{"formula": "Au at the Σ3 (111)[1-10] symmetric tilt grain boundary in bcc Mo", "case": "substituting for Mo 1.9 Å from the boundary plane, one solute atom per 0.69 nm²", "xc": "DFT (r2SCAN)", "remark": "this method missed its lab check", "solute segregation energy, referenced to a substitutional site in bulk Mo (negative values favour segregation) [eV]": -0.75}
{"formula": "Fe segregant at the Ti-terminated Mo(110)/TiN(111) coincidence interface", "case": "A = 0.98 nm² per solute, coincidence lattice of 14:13 surface meshes, azimuthal rotation 0.8°, TiN strained by 0.2% and -2.7%", "xc": "RPBE", "remark": "not checked against measurements; an idealized interface, with no sites tried inside the TiN", "segregation energy at the most stable site, relative to a substitutional site in bulk Mo (negative = favorable segregation) [eV]": -0.17}
{"formula": "interfacial Hf in the Mo(110)/Ta-TaN(0001) coincidence interface (Ta-terminated TaN, WC structure type)", "case": "substituting on the most open Mo site, one solute atom per 1.05 nm², matched at 15:14 surface cells, rotated by 0.4°, TaN strained by 1.4% and -0.7%", "xc": "DFT (r2SCAN)", "remark": "not checked against measurements; an idealized interface, with no sites tried inside the TaN", "solute segregation energy, referenced to a substitutional site in bulk Mo (negative values favour segregation) [eV]": 0.16}